Task: estimate the rev-vdW-DF2 result for ordered TaSe1.75S0.25 (space group Cm, monoclinic) (remark: doubtful: it includes the strain energy of another functional's geometry).
Answer: mixing enthalpy with respect to R-3m TaS2 and R-3m TaSe2 0.758 meV/atom